DFT results

formula & system & functional & remark & result \\
\hline
HfO2(001) (monoclinic, aminated, 3.8 bridging NH2 + 3.8 bridging OH per nm²) & Mo atom (in ClMoO2; bonded to 2 O and Cl, and to N and O of the surface) of the adsorbed product of the step N-H* + MoO2Cl2 → N-MoO2Cl* + HCl, areal coverage of 0.95 per square nanometer & PBEsol ΔSCF on r2SCAN+rVV10 geometries & not checked against measurements; the surface is metastable, as it has a lower form; the product may have lower forms; less sure, as electrons probably drifted into a level that the hole pulls down; less sure for a transition metal in a compound & Mo 3d5/2 XPS chemical shift vs. Mo bonded to 2 O and 2 Cl in MoO2Cl2 vapor -3.16 eV \\
pristine anatase TiO2(101) & Mo atom (bonded to O and 4 Cl, and to O of the surface) of intact adsorbed MoOCl4, areal coverage of 0.86 per square nanometer & PBEsol ΔSCF on r2SCAN+rVV10 geometries & not checked against measurements; partly dissociated, with a bond stretched by over 18%; at best metastable, as a reacted form is lower; less sure, as electrons probably drifted into a level that the hole pulls down; less sure for a transition metal in a compound & Mo 3d5/2 XPS chemical shift with respect to Mo bound to O and 4 Cl in gas-phase MoOCl4 -1.80 eV \\
low-cristobalite SiO2 (101) facet terminated by single silanols at 4.9/nm² & Mo atom (in C6H18MoN3; bonded to 3 N, and to O of the surface) of the adsorbed product of the step O-H* + Mo(NMe2)4 → O-Mo(NMe2)3* + HNMe2, areal coverage of 0.61 per square nanometer & HSE06 ΔSCF on r2SCAN+rVV10 geometries & not checked against measurements; the product may have lower forms; less sure for a transition metal in a compound & core-level Mo 3d5/2 binding-energy shift (relative to Mo bonded to 4 N in gaseous Mo(NMe2)4) 1.10 eV \\
pristine C54 TiSi2(001) & Mo atom (bonded to 6 C) of intact adsorbed Mo(CO)6, areal coverage of 0.64 per square nanometer & r2SCAN ΔSCF on r2SCAN+rVV10 geometries & not checked against measurements; the thin slab distorts; the surface is metastable, as it has a lower form; at best metastable, as a reacted form is lower; less sure for a transition metal in a compound & Mo 3d5/2 core-level shift vs. Mo bonded to 6 C in gaseous molybdenum hexacarbonyl (adsorbate-free surface work function added) -3.11 eV; initial-state part of the Mo 3d5/2 shift (relative to Mo bonded to 6 C in gaseous hexacarbonylmolybdenum, after adding the adsorbate-free surface's work function) -0.70 eV; final-state (screening) part of the Mo 3d5/2 shift (relative to Mo bonded to 6 C in gaseous hexacarbonylmolybdenum, after adding the adsorbate-free surface's work function) -2.41 eV \\